First-principles data

GeMn2Pt (space group P4/mmm), -2.4% uniaxial strain along [100]
functional: HSE12
remark: without LO-TO splitting
highest Γ-point phonon frequency: 246 cm⁻¹